* SrBi$_{2}$O$_{4}$ (strontium bismuth oxide) (C2/m, #12), under uniaxial strain of +2% in the [001] direction: PET-MAD-S 1.6+D3(BJ) (machine-learned potential) E(ε) − E(0) 0.763 meV per atom, σ (uniaxial, tension positive) 0.635 GPa
* wurtzite cadmium telluride, [0001] axis strained by +1%, remaining dimensions unchanged: optB88-vdW E(ε) − E(0) 0.718 meV per atom, σ (uniaxial, tension positive) 0.625 GPa
* K$_{2}$HOCl (P2$_{1}$/m, #11), [001] axis strained by +2%, remaining dimensions unchanged: DFT (PBEsol) E(ε) − E(0) 0.990 meV per atom, σ (uniaxial, tension positive) 0.760 GPa
* 3R-molybdenum diselenide (R3m, #160), under uniaxial strain of -2.4% in the [0001] direction: rev-vdW-DF2 E(ε) − E(0) 2.039 meV per atom, σ (uniaxial, tension positive) -1.254 GPa
* Ge$_{5}$Si$_{3}$ (Cm, #8), ε$_{biax}$ = -2% in the (010) plane: Tersoff (force field) E(ε) − E(0) 10.50 meV per atom, mean in-plane stress (negative in compression) -4.020 GPa
* CN (Pnnm, #58), under uniaxial strain of +1% in the [010] direction: DFT (PBEsol) E(ε) − E(0) 0.871 meV per atom, σ (uniaxial, tension positive) 4.522 GPa
* Mo-Cr compound MoCr$_{7}$ (I4/mmm, #139), ε$_{biax}$ = -1% in the (001) plane: MACE-MPA-0 (machine-learned potential) E(ε) − E(0) 4.145 meV per atom, mean in-plane stress (negative in compression) -5.388 GPa
* AuCuAl2Se4 (I-4), +2.25% shear strain between [100] and [001]: DFT (PBEsol) E(ε) − E(0) 0.896 meV per atom, stress in shear 0.579 GPa
* Y$_{2}$CN$_{2}$O$_{2}$ (P-3m1, #164), +4.5% [11-20]/[1-100] shear strain: SevenNet-l3i5 (machine-learned potential) E(ε) − E(0) 4.051 meV per atom, stress in shear 2.012 GPa
* LuBa$_{2}$PO$_{6}$ (Fm-3m, #225), ε$_{biax}$ = -0.8% in the (001) plane: r2SCAN+rVV10+SOC E(ε) − E(0) 1.689 meV per atom, mean in-plane stress (negative in compression) -2.750 GPa
* Zn$_{5}$S$_{2}$SeTe$_{2}$ (Cm, #8), +2% (001) biaxial strain, out-of-plane dimension fixed: r2SCAN+rVV10 E(ε) − E(0) 8.277 meV per atom, mean in-plane stress (negative in compression) 2.728 GPa
* WSSe (R3m, #160), ε$_{biax}$ = +1.5% in the (0001) plane: BEEF-vdW E(ε) − E(0) 6.356 meV per atom, mean in-plane stress (negative in compression) 3.248 GPa
* ScGaAl$_{2}$N$_{4}$ (scandium gallium aluminum nitride) (Cmmm, #65), +2% (100) biaxial strain, out-of-plane dimension fixed: mBEEF E(ε) − E(0) 14.00 meV per atom, mean in-plane stress (negative in compression) 11.59 GPa
* AlB$_{4}$N$_{5}$ (I-4, #82), ε$_{biax}$ = +1.5% in the (001) plane: DFT (PBEsol) E(ε) − E(0) 5.836 meV per atom, mean in-plane stress (negative in compression) 9.450 GPa
* Mn2CoGa (F-43m), +0.8% biaxial strain in the (111) plane: SevenNet-l3i5 (machine-learned potential) E(ε) − E(0) 0.852 meV per atom, mean in-plane stress (negative in compression) 1.366 GPa
* GaAl$_{2}$N$_{3}$ (gallium aluminum nitride) (Imm2, #44), +2% (001) biaxial strain, out-of-plane dimension fixed: PET-MAD-S 1.6+D3(BJ) (machine-learned potential) E(ε) − E(0) 11.48 meV per atom, mean in-plane stress (negative in compression) 8.316 GPa